crystal  symmetry  functional  result
BaSr₇Mn₂Ti₆O₂₄  Amm2  r2SCAN+U  stiffness matrix element C44 105 GPa; stiffness matrix element C55 125 GPa; stiffness matrix element C66 126 GPa
HfPd2Au4  C2/m  r2SCAN meta-GGA  stiffness matrix element C46 -0.1 GPa
MnAl₂  Cmmm  r2SCAN meta-GGA  stiffness matrix element C11 204 GPa; stiffness matrix element C12 54.6 GPa; stiffness matrix element C13 51.0 GPa; stiffness matrix element C22 188 GPa; stiffness matrix element C23 46.6 GPa; stiffness matrix element C33 160 GPa
CaSnN₂  R3̄m  r2SCAN meta-GGA  stiffness matrix element C11 314 GPa; stiffness matrix element C12 101 GPa; stiffness matrix element C13 71.6 GPa; stiffness matrix element C33 309 GPa; stiffness matrix element C44 94.2 GPa; stiffness matrix element C14 -18.0 GPa
Y₄Au₃Ga  Pmm2  r2SCAN meta-GGA  stiffness matrix element C11 103 GPa; stiffness matrix element C12 69.0 GPa; stiffness matrix element C13 58.6 GPa; stiffness matrix element C22 125 GPa; stiffness matrix element C23 71.8 GPa; stiffness matrix element C33 141 GPa
SrRuRhP₂  I4̄m2  r2SCAN meta-GGA  stiffness matrix element C11 239 GPa; stiffness matrix element C12 96.6 GPa; stiffness matrix element C13 51.0 GPa; stiffness matrix element C33 110 GPa; stiffness matrix element C44 20.9 GPa; stiffness matrix element C66 124 GPa
LaYPt₄In₂  P6̄m2  r2SCAN meta-GGA  stiffness matrix element C11 186 GPa; stiffness matrix element C12 115 GPa; stiffness matrix element C13 84.3 GPa; stiffness matrix element C33 155 GPa; stiffness matrix element C44 40.5 GPa
Rb₂Cr₂UO₁₀  P1̄  r2SCAN meta-GGA  stiffness matrix element C11 27.6 GPa; stiffness matrix element C12 13.6 GPa; stiffness matrix element C13 13.1 GPa; stiffness matrix element C22 44.7 GPa; stiffness matrix element C23 14.3 GPa; stiffness matrix element C33 43.3 GPa
YMg3Ag  P21/m  r2SCAN meta-GGA  stiffness matrix element C44 6.1 GPa; stiffness matrix element C55 26.8 GPa; stiffness matrix element C66 12.8 GPa; stiffness matrix element C15 -1.8 GPa; stiffness matrix element C25 0.3 GPa; stiffness matrix element C35 -5.8 GPa
CsRhMo₂O₈  P3̄m1  r2SCAN meta-GGA  stiffness matrix element C11 94.4 GPa; stiffness matrix element C12 50.7 GPa; stiffness matrix element C13 17.2 GPa; stiffness matrix element C33 25.4 GPa; stiffness matrix element C44 20.2 GPa; stiffness matrix element C14 2.3 GPa
CaAl₁₂O₁₉  P6₃mc  r2SCAN meta-GGA  stiffness matrix element C11 417 GPa; stiffness matrix element C12 185 GPa; stiffness matrix element C13 102 GPa; stiffness matrix element C33 275 GPa; stiffness matrix element C44 107 GPa
Ti₄C₂AsP  P6̄m2  r2SCAN meta-GGA  stiffness matrix element C11 261 GPa; stiffness matrix element C12 139 GPa; stiffness matrix element C13 142 GPa; stiffness matrix element C33 335 GPa; stiffness matrix element C44 165 GPa
C₁₈H₁₀BrFNNiS₁₀  P1  r2SCAN+rVV10  stiffness matrix element C24 -6.1 GPa; stiffness matrix element C25 3.1 GPa; stiffness matrix element C26 -3.3 GPa; stiffness matrix element C34 -4.9 GPa; stiffness matrix element C35 3.4 GPa; stiffness matrix element C36 -3.4 GPa
HfOsGe  P6̄2m  r2SCAN meta-GGA  stiffness matrix element C11 379 GPa; stiffness matrix element C12 148 GPa; stiffness matrix element C13 161 GPa; stiffness matrix element C33 317 GPa; stiffness matrix element C44 117 GPa
SrSb₂F₁₀  Cc  r2SCAN+rVV10  stiffness matrix element C46 -6.5 GPa
ScRu₃Sn₂  P3̄m1  r2SCAN meta-GGA  stiffness matrix element C11 327 GPa; stiffness matrix element C12 123 GPa; stiffness matrix element C13 119 GPa; stiffness matrix element C33 332 GPa; stiffness matrix element C44 102 GPa; stiffness matrix element C14 -5.5 GPa
Y₃Ir₇Ga₂  R3̄m  r2SCAN meta-GGA  stiffness matrix element C11 346 GPa; stiffness matrix element C12 133 GPa; stiffness matrix element C13 134 GPa; stiffness matrix element C33 365 GPa; stiffness matrix element C44 70.0 GPa; stiffness matrix element C14 10.5 GPa
LaVO₄  P4/nbm  r2SCAN meta-GGA  stiffness matrix element C11 181 GPa; stiffness matrix element C12 95.8 GPa; stiffness matrix element C13 105 GPa; stiffness matrix element C33 207 GPa; stiffness matrix element C44 71.6 GPa; stiffness matrix element C66 47.2 GPa
BaIrSn₂Ge  I4mm  r2SCAN meta-GGA  stiffness matrix element C11 124 GPa; stiffness matrix element C12 41.9 GPa; stiffness matrix element C13 49.6 GPa; stiffness matrix element C33 122 GPa; stiffness matrix element C44 35.1 GPa; stiffness matrix element C66 40.1 GPa
VF₄  P2₁/c  r2SCAN+U+rVV10  stiffness matrix element C46 -21.0 GPa
Sc3P  Pnma  r2SCAN meta-GGA  stiffness matrix element C44 39.8 GPa; stiffness matrix element C55 65.1 GPa; stiffness matrix element C66 78.7 GPa
Tl₂ZnSnTe₄  I4̄2m  r2SCAN+rVV10  stiffness matrix element C11 42.4 GPa; stiffness matrix element C12 19.1 GPa; stiffness matrix element C13 17.1 GPa; stiffness matrix element C33 64.8 GPa; stiffness matrix element C44 17.3 GPa; stiffness matrix element C66 15.2 GPa
SnH₆C₂OSF₂  P1̄  r2SCAN+rVV10  stiffness matrix element C44 7.1 GPa; stiffness matrix element C55 11.0 GPa; stiffness matrix element C66 7.5 GPa; stiffness matrix element C14 -0.9 GPa; stiffness matrix element C15 -1.2 GPa; stiffness matrix element C16 -0.4 GPa
Y3Pd4Ga2  C2/m  r2SCAN meta-GGA  stiffness matrix element C44 18.3 GPa; stiffness matrix element C55 33.0 GPa; stiffness matrix element C66 26.6 GPa; stiffness matrix element C15 -11.9 GPa; stiffness matrix element C25 -23.4 GPa; stiffness matrix element C35 -7.4 GPa